Simulation summary

Task: estimate the DFT-r2SCAN result for Ag3 Al6 Au5 (#38).
Answer: formation energy -0.26 eV per atom

Q: What does DFT (LDA) give for the C1 Co1 Fe1 Ge2 La2(010) surface (#8) (10.1 Å thick film)?
A: The D(E) averaged from about 0.2 eV below to about 0.2 eV above E_F is 0.770 states/eV per atom.

Q: What does AM05 give for H_i^× in N5 Nb4 V1 (#187) (simulation box of 40 atoms)?
A: The D(E) averaged from about 0.4 eV below to about 0.4 eV above E_F is 0.173 states/eV per atom.

Task: estimate the r²SCAN+SOC result for Al_Ir in Ir1 Nb3 (#223) (on 1 of 8 sublattice sites) (remark: doubtful: it includes the strain energy of another functional's geometry).
Answer: substitutional energy 1.04 eV

Task: estimate the DFT-PBEsol result for Rh_V^× in B2 Rh5 Sc2 V1 (#127) (simulation box of 40 atoms).
Answer: D(E) averaged from about 0.4 eV below to about 0.4 eV above E_F 0.611 states/eV per atom, spin polarisation of the electronic states near the Fermi level 6.08 %, total magnetization of the cell 0.517 μ_B and largest on-site spin moment 0.283 μ_B

Q: What does DFT-HSE06 give for In_Ga^× in Ga1 In3 P2 Sb2 (#160) (simulation box of 32 atoms)?
A: The D(E) averaged from about 0.4 eV below to about 0.4 eV above E_F is 0.025 states/eV per atom.

Q: What does HSEsol give for In_i^× in In6 La5 Sr1 (#71) (simulation box of 24 atoms)?
A: The D(E) averaged from about 0.4 eV below to about 0.4 eV above E_F is 0.553 states/eV per atom.

Task: estimate the PET-OMAD-S (machine-learned potential) result for Vac_Se^× (site 6 of 10) in Nb4 Se10 W1 (#8) (45-atom cell, μ_i = μ_i(pure element)) (remark: doubtful: it includes the strain energy of another functional's geometry).
Answer: energy of formation 2.89 eV

Q: What does DFT-HSE06 give for S substituting for Sb in Al2PSb (I-42d) (1 in 10) (remark: doubtful: it includes the strain energy of another functional's geometry)?
A: The substitutional energy is -0.03 eV.

Task: estimate the mBEEF result for a neutral Zn-on-Te antisite in Cd2ZnS2Te (Cm) (36-atom cell).
Answer: calculated maximum gap around the Fermi energy 0.782 eV and calculated HOMO-LUMO gap 0.782 eV

Task: estimate the DFT-PBEsol result for Cr1 Li1 Se2 (#166).
Answer: mean atomic volume 17.8 Å3/atom

Q: What does DFT-r2SCAN give for C_i^× in Ag1 Ga1 Sc2 (#225) (32-atom cell, μ_i = μ_i(pure element))?
A: The energy of formation is 0.25 eV.